Calculated properties

## KGeSe₃ (Cc)
DFT (r2SCAN) results
formation energy: -0.7 eV per atom

## Mg₃VNiCu (F4̄3m)
DFT (r2SCAN) results
formation energy: -0.1 eV per atom